Compound; Symmetry; System; Theory; Remark; ⁹¹Zr isotropic hyperfine coupling constant [MHz]
monoclinic ZrO2; P21/c; F on O's site next to a vacancy of O, charge 0, spin 1/2, on the O site with 4 Zr at a mean 2.21 Å and the O site with 3 Zr at a mean 2.09 Å, about C1 symmetry, nucleus: Zr with 5 O at 2.11 to 2.23 Å and 1 F at 2.23 Å, with the most spin; r2SCAN on HSE06 geometries; "hardly checked against measurements for such a metal; much of the isotropic part may be the PAW potential's error; the isotropic part is numerically unsure by about 3 MHz; the orbital term is left out, and may be large; the isotropic part lacks core polarization; in a test radical the isotropic part was over 25% off the all-electron value"; 33.4
HZO; Pc; H_{i}–O_{i}, polar orthorhombic phase, Hf and Zr in alternate (001) planes, charge 0, spin 1/2, about C1 symmetry, nucleus: Zr with 8 O at 2.08 to 2.25 Å, 2.23 Å from the atom with the most spin; r2SCAN on HSE06 geometries; "this charge is never the stable one; the isotropic part is numerically unsure by about 3 MHz; the isotropic part lacks core polarization; in a test radical the isotropic part was over 25% off the all-electron value"; 11.0
zirconium silicate; I41/amd; V_{Si}, charge -3, spin 1/2, about Cs symmetry, nucleus: Zr with 8 O at 1.98 to 2.41 Å, 2.15 Å from the atom with the most spin; DFT-HSE06; "this charge is never the stable one; the isotropic part is numerically unsure by about 3 MHz; the isotropic part lacks core polarization"; -3.74